First-principles data

## Si vacancy near the interface of HfO2/SiO2 on Si0.75Ge0.25(001) strained to Si, 1.7 Å into the Si0.75Ge0.25 from interface 1, the upper (001) face of Si0.75Ge0.25 against SiO2, at a site bonded to 1 Ge + 3 Si
HISS results
remark: one site in one model; shallow levels aren't counted; a nearby site is lower; a lower state of another sort isn't counted; includes a wider rearrangement of the stack
stable charge with the Fermi level at the VBM of Si0.75Ge0.25: 0.00 e
stable charge with the Fermi level at the CBM of Si0.75Ge0.25: -4 e

## interstitial H near the interface of pseudomorphic Si on Si0.75Ge0.25(001), Si0.75Ge0.25 side of interface 1, 8.2 Å in, coordinated by 2 Si when charged +1 and by 1 Si when charged -1
TASK results
remark: one site in one model; shallow levels aren't counted
stable charge with the Fermi level at the VBM of Si0.75Ge0.25: 1 e
stable charge with the Fermi level at the CBM of Si0.75Ge0.25: -1 e

## Si dangling bond (Si_2Ge≡Si•) near the interface between nitrided SiO2 and Si0.75Ge0.25(110) strained to the Si lattice, z = 1.0 Å into Si0.75Ge0.25, with z = 0 at interface 2
r2SCAN results
remark: one site in one model; shallow levels aren't counted
stable charge with the Fermi level at the VBM of Si0.75Ge0.25: 0.00 e
stable charge with the Fermi level at the CBM of Si0.75Ge0.25: -1 e